DFT results

Crystal & Space group & System & Method & Defect formation enthalpy ΔH$_f$ [eV] \\
\hline
Mn$_6$IrCo & P$\bar{6}$m2 & neutral cobalt antisite on the manganese site (site 2 of 2), pure-element reservoirs, 24-atom supercell & PET-OMat-S (machine-learned potential) & 0.3 \\